Calculated properties

| compound | space group | system | functional | remark | result |
|---|---|---|---|---|---|
| AlAg$_7$ | Pmmm | - | r2SCAN | - | DOS near E$_F$ (about ±0.2 eV) 0.257 states/eV per atom; isotropic shear modulus μ (Hill approximation) 29.05 GPa; E$_{Hill}$ 79.89 GPa; ν$_H$ 0.375; aggregate compressional wave velocity V$_P$ 3.905 km s⁻¹; S-wave velocity of the polycrystalline material 1.745 km s⁻¹ |
| Ru13Ir3 | P4/mmm | - | PBEsol | - | lowest optical-branch frequency at the BZ center (negative for an imaginary mode) -198.6 cm-1 |
| MgTi2C | R3m | - | r2SCAN | - | volume 15 Å³ per atom |
| Nb$_2$CoO$_6$ | P4$_2$/mnm | - | PBEsol | - | ΔE$_f$ -2.3 eV/atom |
| Sn$_2$TiWSe$_8$ | C2/m | +0.5% (001) biaxial strain | r2SCAN | doubtful: the average over energy may be far from the value at the Fermi level itself, and can even change the other way | DOS near E$_F$ (about ±0.4 eV) 0.457 states/eV per atom |
| RbKH2S2O6 | P1 | - | r2SCAN | - | average electron effective mass 1.46 m0 |
| SnIn$_2$PbO$_6$ | R$\bar{3}$ | - | PBEsol | - | bulk modulus 96 GPa |
| NbTi$_5$ | Amm2 | - | r2SCAN | - | unit cell dimension a 4.440 Å; cell parameter along the b axis 3.252 Å; c 14.50 Å; mass per unit volume 5.270 g/cm^3; mean nearest-neighbour (NN) spacing 2.802 Å |
| Co$_2$TaMg | Fm$\bar{3}$m | - | PET-OMat-S (machine-learned potential) | - | isotropic shear modulus μ (Hill approximation) 78.69 GPa; E$_{Hill}$ 203.7 GPa; C11 247.3 GPa; C12 124.2 GPa; C44 92.72 GPa; ν$_H$ 0.294 |
| Cd$_4$SiGe$_3$N$_8$ | P$\bar{4}$ | - | PET-OMAD-S (machine-learned potential) | - | C44 101.0 GPa; ν$_H$ 0.306; aggregate compressional wave velocity V$_P$ 6.207 km s⁻¹; S-wave velocity of the polycrystalline material 3.282 km s⁻¹; θ$_D$ from the mean sound velocity 468.4 K |
| In$_6$P$_3$NSb$_2$ | P3m1 | - | TASK | - | DOS near E$_F$ (about ±0.4 eV) 0.077 states/eV per atom |
| SnCd$_2$GeP$_2$Sb$_2$ | C2 | - | PET-OMat-S (machine-learned potential) | - | isotropic shear modulus μ (Hill approximation) 20.97 GPa; E$_{Hill}$ 54.36 GPa; ν$_H$ 0.296; aggregate compressional wave velocity V$_P$ 3.765 km s⁻¹; S-wave velocity of the polycrystalline material 2.026 km s⁻¹; θ$_D$ from the mean sound velocity 218.4 K |
| VTi$_2$SSe$_5$ | P3m1 | - | sX-LDA | - | maximum local spin moment 1.766 Bohr magnetons |
| In$_2$CdCu$_2$Se$_5$ | Cm | - | r2SCAN | - | volume 25 Å³ per atom |
| Ti$_3$VS$_4$Te$_4$ | P3m1 | - | TPSS | doubtful: it includes the strain energy of another functional's geometry | ΔE$_f$ -0.9 eV/atom |
| Al$_5$NAs$_2$Sb$_2$ | Cm | at 1 GPa | MS-B86bl | - | reflectance at 589 nm 29.67 %; refractive index n (λ = 589 nm) 3.365; optical constant k at λ = 589 nm 0.292; refractive index n (λ = 193 nm) 1.282; optical constant k at λ = 193 nm 2.491 |